{"compound": "hexagonal BeTiB", "space_group": "P6̄m2", "system": "(112̄0) face, 9.8-Å-thick slab", "method": "rSCAN", "D(E) averaged from about 0.2 eV below to about 0.2 eV above EF [states/eV per atom]": 0.536}